DFT results

Cd1 La1 O1 P1 in R-3m was studied in MACE-MPA-0 (machine-learned potential) (remark: without LO-TO splitting), where its highest zone-center phonon equals 426 cm⁻¹.
Co5Si6 in Immm was studied in GGA-PBEsol (remark: without LO-TO splitting), where its highest zone-center phonon equals 417 cm⁻¹.